{"compound": "Ag4Ba4Si2Te9", "space_group": "Pbam", "system": "(101) face", "method": "r²SCAN", "specific surface energy [J m-2]": 0.41}
{"compound": "Sn3Cd3Sm2", "space_group": "Pmmm", "system": "(010) face", "method": "r²SCAN", "r2SCAN energy change on adsorption of H2O without dissociation [eV]": -0.82}
{"compound": "YGa2", "space_group": "P6/mmm", "system": "(11-20) surface", "method": "r²SCAN", "electron work function [eV]": 4.28}
{"compound": "Rh7Zr", "space_group": "Fm-3m", "method": "r²SCAN", "minimum site-exchange energy of two unlike atoms [eV]": 0.81}
{"compound": "SnPb4Te5", "space_group": "I4/mmm", "system": "(114) face", "method": "r2SCAN+rVV10", "specific surface energy [J m-2]": 0.39}
{"compound": "YHf3N", "space_group": "Pmn21", "method": "r²SCAN", "cell volume per atom [Å3/atom]": 20.1}
{"compound": "MgZn3Se4", "space_group": "I-42m", "method": "r²SCAN", "calculated minimum direct energy gap [eV]": 2.18}
{"compound": "MgRh3", "space_group": "Imm2", "method": "r²SCAN", "cell volume per atom [Å3/atom]": 14.1}
{"compound": "Cu2BaTe2", "space_group": "Pnma", "method": "a search for surface states (r2SCAN+rVV10)", "remark": "may differ on a face or cut of like energy", "calculated band gap narrowing due to unoccupied surface states [eV]": 0.00, "calculated band gap narrowing due to occupied surface states [eV]": 0.00, "calculated total extent of surface states into the band gap [eV]": 0.00}
{"compound": "Al7In24ScN32", "space_group": "P1", "system": "(-111) face", "method": "r²SCAN", "specific surface energy [J m-2]": 1.51}
{"compound": "Cd3ClF5", "space_group": "P2/m", "method": "HSE", "calculated minimum direct energy gap [eV]": 4.35}
{"compound": "YB12 (yttrium dodecaboride)", "space_group": "Fm-3m", "method": "r²SCAN", "compression modulus [GPa]": 223}
{"compound": "Ir2Ba4O9", "space_group": "P-3m1", "method": "r²SCAN", "formation energy per atom [eV atom⁻¹]": -2.08}
{"compound": "HgCuAgGeTe4", "space_group": "I-4", "system": "neutral Cu vacancy (VCu), Cu-rich", "method": "r2SCAN+rVV10", "ΔEf [eV]": 0.29}
{"compound": "Re2NbTi", "space_group": "Fm-3m", "system": "(210) face", "method": "r²SCAN", "specific surface energy [J m-2]": 3.45}
{"compound": "PdK2C2", "space_group": "P-3m1", "method": "HSE", "formation energy per atom [eV atom⁻¹]": -0.04}
{"compound": "Ru2TaSc", "space_group": "Fm-3m", "system": "(221) face", "method": "r2SCAN+rVV10", "specific surface energy [J m-2]": 3.06}
{"compound": "AgPd2Mg", "space_group": "I4/mmm", "system": "(101) face", "method": "GGA-PBEsol", "specific surface energy [J m-2]": 1.60}
{"compound": "half-Heusler BiPtPr", "system": "(100) face", "method": "r2SCAN+rVV10", "electron work function [eV]": 3.74}
{"compound": "ZnMg4Se5", "space_group": "R3m", "system": "Sb replacing Se (SbSe)", "method": "the study of a defect (r2SCAN+rVV10, against HSE06's band edges)", "mid-gap defect formation energy in the most favourable chemical-potential limit [eV]": 2.00}
{"compound": "Ir2Sc7Te2", "space_group": "Imm2", "method": "r²SCAN", "shear modulus [GPa]": 35, "tensile modulus [GPa]": 93}
{"compound": "NbSeOF7", "space_group": "Pnma", "method": "r2SCAN+rVV10", "net spin moment [μB per atom]": 0.00}
{"compound": "GaCsS2-mC16", "space_group": "C2/c", "method": "HSE", "calculated minimum direct energy gap [eV]": 4.30, "calculated E_gap with SO coupling [eV]": 4.29}
{"compound": "TiHfC2", "space_group": "R-3m", "system": "compare: mixture", "method": "LDA against the same mixture relaxed again", "LDA energy relative to the mixture of competing phases [meV per atom]": 47}
{"compound": "Al2CS", "space_group": "P-4m2", "method": "r2SCAN+rVV10", "crystal density [g/cc]": 2.69, "crystal binding energy relative to isolated atoms [eV atom⁻¹]": 5.25}
{"compound": "Cd4HgSe4S", "space_group": "Imm2", "method": "r2SCAN+rVV10", "cell volume per atom [Å3/atom]": 27.8}
{"compound": "Zr2SeS2", "space_group": "C2/m", "method": "r²SCAN", "formation energy per atom [eV atom⁻¹]": -1.77}
{"compound": "AlGaBaSe4", "space_group": "P4/nbm", "method": "r2SCAN+rVV10", "crystal density [g/cc]": 4.61, "E_hull (compound itself excluded from the hull) [meV per atom]": -1, "crystal binding energy relative to isolated atoms [eV atom⁻¹]": 4.23}
{"compound": "Mo2TeSe3", "space_group": "P3m1", "method": "r2SCAN+rVV10", "formation energy per atom [eV atom⁻¹]": -0.62}
{"compound": "AlTa3N", "space_group": "Cmcm", "system": "(131) face", "method": "r²SCAN", "specific surface energy [J m-2]": 2.26}
{"compound": "Mo5Nb5Si6", "space_group": "Cm", "system": "(31-1) face", "method": "r²SCAN", "specific surface energy [J m-2]": 2.36}
{"compound": "La2KTe3", "space_group": "P-3m1", "method": "r2SCAN+rVV10", "shear modulus [GPa]": 20, "tensile modulus [GPa]": 51}